the reaction N2H4* → NH2NH* + H* on Mo(110) precovered with 1.7 PhEt per nm², 1.75 nm² cell, PhEt: ethylbenzene / harmonic transition-state theory on r2SCAN+rVV10//rev-vdW-DF2 (remark: the same calculation in rev-vdW-DF2 missed its lab check on clean surfaces' barriers; the search may have missed a lower arrangement of the layer; any barrier to entering the layer is left out) / log10(sr) at 300 °C, with sr the reactive sticking coefficient without blocking by the layer: 0.0
BH3* → BH2* + H* on Ru(0001) precovered with 11.8 F/nm², periodic surface cell of 1.02 square nanometres / harmonic transition-state theory on rev-vdW-DF2 (remark: this method missed its lab check on clean surfaces' barriers; the barrier may be too high, as the path starts above the reactants' lowest state; any barrier to entering the layer is left out) / log10(sr) at 300 °C, with sr the reactive sticking coefficient without blocking by the layer: -0.8